DFT results

- Ta₂W₃Ge (space group R3̄m, no. 166): DFT (PBEsol) room-temperature resistivity 21.6 uOhm cm
- BaGaSi (space group P6̄m2, no. 187): r2SCAN meta-GGA (remark: doubtful) room-temperature resistivity 127.4 uOhm cm
- Nb₄AuAlC₂ (space group P6̄m2, no. 187): DFT (PBEsol) room-temperature resistivity 23.8 uOhm cm
- TiTa3N4 (space group P-6m2): DFT (PBEsol) room-temperature resistivity 36.6 uOhm cm
- Y2CuAl3 (space group Cm): DFT (PBEsol) room-temperature resistivity 48.1 uOhm cm
- La3Sn (space group Pm-3m): DFT (PBEsol) room-temperature resistivity 79.1 uOhm cm
- ScZrAl4 (space group F-43m), on the lattice of ScZrGa4: r2SCAN meta-GGA room-temperature resistivity 15.1 uOhm cm
- PdAu₃N (space group Pm3̄m, no. 221): r2SCAN meta-GGA room-temperature resistivity 63.9 uOhm cm
- IrAu₃ (space group I4/mmm, no. 139), same cell size and shape as IrPt₃: DFT (PBEsol) room-temperature resistivity 9.7 uOhm cm
- LaZn₃Al (space group I4mm, no. 107): DFT (PBEsol) room-temperature resistivity 20.2 uOhm cm
- TiRh₂Cu (space group P4/mmm, no. 123): r2SCAN meta-GGA room-temperature resistivity 32.9 uOhm cm
- Pt₄AuCuSn₂ (space group Amm2, no. 38), same cell size and shape as Ni₄AuCuSn₂: r2SCAN meta-GGA room-temperature resistivity 10.2 uOhm cm